Computed values

BaCdS2 (Pnma)
functional: HSE06
calculated least direct gap: 2.64 eV
calculated band gap with spin-orbit coupling: 2.64 eV